Crystal & System & Theory & Remark & Result \\
\hline
BH3 adsorbed on Ir(111), with a quarter layer of O in fcc hollows (2×2) & coverage 0.98 per nm², intact & RPBE & at best metastable, as a reacted form is lower in r2SCAN+rVV10 & shortest B(adsorbate)-Ir(surface) bond length 2.08 angstrom \\
Al/Ir-terminated IrAl(110) with adsorbed BN & - & rev-vdW-DF2 & - & shortest adsorbate-to-substrate B–Ir bond distance 2.01 angstrom; shortest adsorbate-to-substrate B–Al bond distance 2.23 angstrom; shortest adsorbate-to-substrate N–Al bond distance 2.13 angstrom; shortest adsorbate-to-substrate N–Ir bond distance 2.14 angstrom; intramolecular B–N bond length of the adsorbed species 1.33 angstrom \\